Calculated properties

LAK on r2SCAN geometries run on low-density a-InGaZnO4 model with ρ = 4.75 g·cm⁻³, O atom (bonded to 1 In and 2 Ga; 2.17 Å from the defect) at interstitial H (charge -1; as a hydroxyl; nearest metals In at 2.7 Å, In at 2.8 Å, In at 2.8 Å, Ga at 2.8 Å and Ga at 2.9 Å) (remark: such values missed their lab check; a learned potential made the glass; it may ionize in a larger cell; metals trap two of the electrons, and in HSE06 such forms are almost never as stable as charge +1; includes a lasting rearrangement of the glass) finished: C_Q (e²qQ/h) of ¹⁷O = 5.24 MHz